First-principles data

crystal & symmetry & system & method & remark & result \\
\hline
Pt$_{2}$Pd$_{2}$Fe & Cm, #8 & - & r2SCAN meta-GGA & - & average DOS within approximately ±0.4 eV of the Fermi level 0.926 states/eV per atom; spin polarisation in the vicinity of the Fermi level -37.90 %; polycrystalline shear modulus in the Voigt-Reuss-Hill approximation 66.54 GPa; modulus of elasticity (Hill average) 180.8 GPa; highest spin magnetic moment among all atomic sites 3.525 Bohr magnetons; enthalpy of mixing ΔH$_{mix}$ from the I4/m end members FePt$_{4}$ and FePd$_{4}$ -15.23 meV atom⁻¹ \\
Ba3Zr2TaO9 & P-3m1 & neutral O vacancy (next to 2 Zr), 30-atom cell & DFT (PBEsol) & - & average DOS within approximately ±0.4 eV of the Fermi level 0.250 states/eV per atom \\
La2Ni3PtSi3Ge & P-4m2 & - & r2SCAN meta-GGA & - & average DOS within approximately ±0.4 eV of the Fermi level 0.548 states/eV per atom; enthalpy of mixing ΔH$_{mix}$ from the P$\bar{4}$m2 end members La$_{2}$Ni$_{3}$PtGe$_{4}$ and La$_{2}$Ni$_{3}$PtSi$_{4}$ 2.795 meV atom⁻¹ \\
Ru$_{3}$Sc$_{3}$Ge$_{2}$Si & P$\bar{6}$2m, #189 & - & HSEsol & - & average DOS within approximately ±0.4 eV of the Fermi level 0.174 states/eV per atom \\
Sn$_{4}$AuPd & P4/mmm, #123 & In$_{\mathrm{Sn}}$, substitution level 1/16 & HSE06 hybrid DFT & - & average DOS within approximately ±0.4 eV of the Fermi level 0.349 states/eV per atom \\
Mg2ScPd3 & P4/mmm & neutral H interstitial, 24-atom cell & HSE06 hybrid DFT & - & average DOS within approximately ±0.4 eV of the Fermi level 0.359 states/eV per atom \\
TaPd & P4/nmm & W substituting for Pd, 6.25% W & r2SCAN+SOC & - & average DOS within approximately ±0.4 eV of the Fermi level 0.563 states/eV per atom \\
Ru$_{4}$GeSi$_{3}$ & P4/mmm, #123 & - & r2SCAN+SOC & - & average DOS within approximately ±0.4 eV of the Fermi level 0.141 states/eV per atom \\
L12 Pd$_{3}$V & - & - & WC & doubtful: the average over energy may be far from the value at the Fermi level itself, and can even change the other way & average DOS within approximately ±0.4 eV of the Fermi level 1.009 states/eV per atom; spin polarisation in the vicinity of the Fermi level 75.28 % \\
La3ZnO & Imma & neutral C interstitial, 30-atom cell & DFT-LDA & doubtful: the cell, or its vacuum, may be too small for this result & average DOS within approximately ±0.4 eV of the Fermi level 0.692 states/eV per atom \\
Sn$_{3}$Si$_{4}$ & C2/m, #12 & neutral Sn$_{\mathrm{i}}$, supercell size: 42 atoms & vdW-DF-cx & doubtful: the cell, or its vacuum, may be too small for this result & average DOS within approximately ±0.4 eV of the Fermi level 0.152 states/eV per atom \\
Zr$_{2}$MgAs$_{2}$ & P4/mbm, #127 & Sc$_{\mathrm{Zr}}$, substitution level 1/12 & DFT (PBEsol) & - & average DOS within approximately ±0.4 eV of the Fermi level 0.537 states/eV per atom \\